Computed values

Formula; Symmetry; Case; Functional; Ionization energy [eV]
ScBN2; P3m1, trigonal; (11-20)-oriented surface, 9.1 Å slab; DFT (LDA); 2.95